Ba2PSbO6 in Fm-3m
functional: PBEsol
Debye temperature derived from elastic moduli: 469.9 K

ZrInZn<sub>2</sub> in No. 119
functional: HSE06
Debye temperature derived from elastic moduli: 250.1 K

AlSc2Ga2N5 in R-3m
functional: PBEsol
Debye temperature derived from elastic moduli: 758.8 K

Ag<sub>2</sub>PbS<sub>2</sub>Te in No. 44
functional: PBEsol
Debye temperature derived from elastic moduli: 151.3 K

KGaSnS4 in I-4
functional: PBEsol
Debye temperature derived from elastic moduli: 197.4 K

K<sub>2</sub>ZnSiTe<sub>4</sub> in No. 121
functional: LDA
Debye temperature derived from elastic moduli: 189.9 K

CuSn<sub>4</sub> in No. 68
functional: PET-MAD-S 1.6 (machine-learned potential)
remark: doubtful
Debye temperature derived from elastic moduli: 181.6 K

RbBiIn<sub>2</sub>Cl<sub>6</sub> in No. 146
functional: PBEsol
Debye temperature derived from elastic moduli: 82.78 K

PdCuZn<sub>2</sub> in No. 59
functional: HSE06
Debye temperature derived from elastic moduli: 276.0 K

In<sub>2</sub>BAlSb<sub>2</sub>P<sub>2</sub> in No. 1
functional: PET-OMat-S (machine-learned potential)
Debye temperature derived from elastic moduli: 309.9 K

CuPb2P3 in Imm2
functional: PBEsol
Debye temperature derived from elastic moduli: 228.6 K

YAgS<sub>2</sub> in No. 156
functional: PBEsol
Debye temperature derived from elastic moduli: 237.7 K

Lu<sub>2</sub>Sc<sub>2</sub>InN<sub>5</sub> in No. 160
functional: PBEsol
Debye temperature derived from elastic moduli: 560.1 K

TaWRu<sub>4</sub>Ag<sub>2</sub> in No. 12
functional: PBEsol
Debye temperature derived from elastic moduli: 414.6 K

ZnBiP in No. 24
functional: HSE06
Debye temperature derived from elastic moduli: 231.8 K

NbMoPt<sub>4</sub> in No. 47
functional: PBEsol
Debye temperature derived from elastic moduli: 378.6 K

FeB-type LaCu
functional: PBEsol
Debye temperature derived from elastic moduli: 167.8 K

Na<sub>4</sub>BaP<sub>2</sub> in No. 166
functional: PBEsol
Debye temperature derived from elastic moduli: 296.8 K

GeSn3O8 in C2/m
functional: PBEsol
Debye temperature derived from elastic moduli: 555.4 K

AgZrSe<sub>2</sub> in No. 164
functional: PBEsol
Debye temperature derived from elastic moduli: 236.3 K

BaMgPO4F in C2/c
functional: PBEsol
Debye temperature derived from elastic moduli: 363.1 K

Ba<sub>2</sub>Mg<sub>2</sub>O<sub>2</sub>SeTe in No. 156
functional: PBEsol
Debye temperature derived from elastic moduli: 249.2 K

ZrZn<sub>3</sub> in No. 221
functional: PBEsol
Debye temperature derived from elastic moduli: 347.7 K

MgIn2SiO6 in R-3
functional: PBEsol
Debye temperature derived from elastic moduli: 592.2 K